{"compound": "BaGa2Ni", "space_group": "R-3m", "system": "(11-20) surface plane, film thickness 4.1 Å", "method": "r2SCAN+SOC", "density of states within about 0.2 eV of the Fermi energy [states/eV per atom]": 0.820}
{"compound": "Ni7Al", "space_group": "I4/mmm", "system": "(100) surface, 5.2 Å film", "method": "DFT (PBEsol)", "density of states within about 0.2 eV of the Fermi energy [states/eV per atom]": 1.531, "spin polarisation near the Fermi level [%]": -66.50, "largest single-site spin moment (m_max) [μ_B]": 0.710}